DFT results

Compound & Symmetry & System & Method & Share of the lattice thermal conductivity that is tunnelling between modes at 300 K by the Boltzmann equation in r2SCAN, with one element's mass changed [%] & Share of the heat-carrying phonons' scattering that is by four-phonon collisions at 300 K by the Boltzmann equation in r2SCAN, with one element's mass changed [%] & Free path beyond which half of the heat is carried at 300 K by the Boltzmann equation in r2SCAN, with one element's mass changed [nm] & Lattice thermal conductivity along a at 300 K by the Boltzmann equation in r2SCAN, with one element's mass changed [W/(m K)] & Lattice thermal conductivity along b at 300 K by the Boltzmann equation in r2SCAN, with one element's mass changed [W/(m K)] & Lattice thermal conductivity along c at 300 K by the Boltzmann equation in r2SCAN, with one element's mass changed [W/(m K)] \\
\hline
Cs$_2$Ag$_2$Cu$_2$TaVTe$_8$ & P2$_1$ & temperature: 300, mass of: Cs, mass: 10.0 & Boltzmann equation in r2SCAN+rVV10, with Cs's mass set to 10 & 10.35 & 18.8 & 18.1 & 0.31 & 0.97 & 0.75 \\